DFT results

We ran PBEsol on In4AlP2As3 (Cm) and found that its directionally averaged hole effective mass (harmonic mean) is 0.077 mₑ, its G_VRH is 31.16 GPa, its E_Hill is 80.29 GPa, its VRH Poisson's ratio is 0.288 and its theoretical Vickers hardness (Hv, empirical model) is 4.706 GPa.

We ran r2SCAN on the neutral point defect Si_Cr in VCrFeSi (F-43m, no. 216) (32-atom cell) (remark: doubtful) and found that its DOS within ~0.4 eV of EF is 0.517 states/eV per atom, its electron spin polarization in an energy window around EF is -74.99 %, its total magnetic moment per cell is 4 μ_B and its maximum local spin moment is 0.884 μ_B.

When the (11-20) face of InMnGaF6 (P312, no. 149) (10.9 Å film) is calculated with HSE06, the computed bandgap energy is 4.67 eV.

When the (11-20) surface of TlCdAsBr6 (P312) (3.5 Å film) is calculated with HSE06, the computed lowest direct bandgap is 2.918 eV.